First-principles data

## orthorhombic β-LiAlO<sub>2</sub>
PBEsol results
calculated smallest direct gap: 5.133 eV